DFT results

Within MACE-MPA-0 (machine-learned potential), monoclinic Ta4Pt4Si3Ge [Cm, no. 8] is found to have a heat of formation of -0.46 eV per atom.
The (11-20) surface of CaSn2Te3 [P-3m1] (6.7 Å film) was studied in HSE06, where its mean NN distance equals 2.964 angstrom, its geometric slab thickness excluding atomic radii equals 4.586 angstrom and its minimum interatomic distance equals 2.874 angstrom.
A Lu atom occupying a Pd lattice site in delafossite PdCoO2 [R-3m, no. 166] (1 of 7 replaced) was studied in PBEsol, where its substitution energy equals -3.73 eV.
tetragonal CaPtAuAl2 [P4/nmm, no. 129] was studied in HSEsol, where its average DOS within approximately ±0.4 eV of the Fermi level equals 0.432 states/eV per atom.
The (10-10) surface of hexagonal Ti3Cu4Ge2 [P-62m, no. 189] (10.6 Å thick layer) was studied in PBEsol, where its specific surface energy equals 2.16 J/m².
A Cu atom occupying an Au lattice site (site 1 of 3) in orthorhombic Y4PtAu3 [Pmm2, no. 25] (1 of 12 replaced) was studied in PBEsol, where its substitution energy equals 1.23 eV.
Within TASK, a 2D sheet of monoclinic HfPt3S8 [C2/m, no. 12] (2-layer stack) is found to have a calculated band-gap energy of 1.44 eV.
A P atom occupying a S lattice site in orthorhombic KHS [Cmcm, no. 63] (1 of 8 replaced) was studied in PBEsol+D3(BJ), where its total magnetic moment per cell equals 1 Bohr magnetons and its largest local magnetic moment (spin contribution) equals 0.341 Bohr magnetons.
The (100) surface of orthorhombic W7Ag [Cmmm, no. 65] (7.9 Å thick layer) was studied in vdW-DF3-opt2, where its average DOS within approximately ±0.2 eV of the Fermi level equals 0.772 states/eV per atom.
Within LDA, a (001)-oriented film of MgZrN2 (~11 Å slab cut parallel to the {11-20} planes of the hexagonal parent structure) is found to have an ionization potential of 3.68 eV.
Pb substituting for In in La2ScInO6 [P21/c] (1 in 4) was studied in r2SCAN+rVV10, where its total magnetic moment per cell equals 1 Bohr magnetons and its largest local magnetic moment (spin contribution) equals 0.157 Bohr magnetons.
Within HSE06, a Mn atom occupying a Mg lattice site in tetragonal MgRu2Ge2 [I4/mmm, no. 139] (1 of 5 replaced) is found to have an average DOS within approximately ±0.4 eV of the Fermi level of 0.196 states/eV per atom, a spin polarization ratio near the Fermi energy of -5.78 %, a total magnetic moment per cell of 4.902 Bohr magnetons and a largest local magnetic moment (spin contribution) of 4.752 Bohr magnetons.
Within HSE06+D3, trigonal HfSn2S6 [P-31m, no. 162] is found to have a calculated band-gap energy of 1.73 eV.
Within PBEsol, the (11-20) surface of trigonal AuInSb [P3m1, no. 156] (6.1 Å thick layer) is found to have a specific surface energy of 0.61 J/m².
The (100) surface of CdC4N2H4Cl2 [C2/m] (17.3 Å film) was studied in r2SCAN, where its ionization potential equals 6.74 eV.
Within rVV10, a sheet of WMoSSe3 [P21/m] (4 layers) is found to have a cleavage energy Ecl of 0.49 J/m².